Simulation summary

Compound  System  Theory  Remark  Result
lanthanum hafnium oxynitride glass (Hf/(La+Hf) = 0.46, N/(N+O) = 0.33)  -  r2SCAN+rVV10  a learned potential made the glass  mean Born charge (Hf) 4.36 e; mean Born charge (La) 4.18 e; mean Born charge (N) -3.22 e; mean Born charge (O) -2.68 e
Al0.47Hf0.2Zr0.19Si0.14O1.77 glass  -  r2SCAN+rVV10  a learned potential made the glass  harmonic heat capacity (100 K) 0.165 J/(g K); harmonic heat capacity (150 K) 0.269 J/(g K); harmonic heat capacity (200 K) 0.357 J/(g K); harmonic heat capacity (250 K) 0.427 J/(g K); harmonic heat capacity (300 K) 0.481 J/(g K); harmonic heat capacity (400 K) 0.555 J/(g K)
O-Sr-Ti glass (20 at.% Sr and 20 at.% Ti, balance O)  Ta_Ti  HSE06  this method failed its lab check; a learned potential made the glass; the carrier often lies away from the defect  standard deviation over sites of the transition level above valence band (+1/0) 0.16 eV; standard deviation over sites of the transition level above valence band (0/-1) 0.17 eV; standard deviation over sites of the transition level above valence band (+1/-1) 0.13 eV
amorphous Zr74La26 oxide  -  r2SCAN+rVV10  a learned potential made the glass  density 5.649 g/cm³; Young's modulus 116.857 GPa; mean coordination of the cations 6.552; mean bond length 2.232 Å; formation energy -3.699 eV/atom